Simulation summary

Within r2SCAN+rVV10, the reaction Ru(tmm)(CO)3 → C7H5O3Ru* + H* (by C-H scission; Ru(tmm)(CO)3 = tricarbonyl(trimethylenemethane)ruthenium) at a full inhibitor layer of 3-hexyne (bound by hexyne → C6H9* + ½ H2; 3.4 per nm²), less one molecule per cell, on bare W(110) (1.48 nm² cell) is found to have a reacting C-H distance at the transition state of 1.47 Å, a reacting H-W distance at the transition state of 2.73 Å and a reacting C-W distance at the transition state of 2.19 Å.
Within r2SCAN+rVV10, the reaction Ru(tmm)(CO)3 → C7H5O3Ru* + H* (by C-H scission; Ru(tmm)(CO)3 = tricarbonyl(trimethylenemethane)ruthenium) at a full inhibitor layer of trimethylamine (bound by NMe3 → C3H8N* + ½ H2; 3.2 per nm²) on clean ruthenium (0001) surface (1.57 nm² cell) is found to have a reacting C-H distance at the transition state of 1.53 Å, a reacting H-Ru distance at the transition state of 1.64 Å and a reacting C-Ru distance at the transition state of 2.09 Å.